Crystal, Case, Functional, Remark, "E_t − E_v (-1/-2), Al₀.₅Ga₀.₅N [eV]", Trap level (-1/-2) below E_C of Al₀.₅Ga₀.₅N [eV], "E_t − E_v (-2/-3), GaN [eV]", Trap level (-2/-3) below E_C of GaN [eV], "E_t − E_v (-2/-3), Al₀.₅Ga₀.₅N [eV]", Trap level (-2/-3) below E_C of Al₀.₅Ga₀.₅N [eV]
an Al vacancy near the interface of pseudomorphic Al0.5Ga0.5N on GaN(0001), "6.0 Å into the Al0.5Ga0.5N from interface 2, the N face, (000-1), of GaN against Al0.5Ga0.5N, at a site bonded to 4 N", HSE06 hybrid DFT, one site in one model; this method missed its lab check, 2.10, 2.05, 1.90, 1.31, 2.37, 1.78